First-principles data

Crystal, Space group, System, Theory, Surface energy [J/m²]
GaPdRuZr(100) surface, I4̄m2, 6.3 Å film, r2SCAN meta-GGA, 2.0